We ran r2SCAN+SOC on FrLuTe2 (P63/mmc, No. 194) and found that its mean electron mass is 0.44 m_e.
We ran WC on MgHfIrTl (F-43m) and found that its mean electron mass is 1.04 m_e.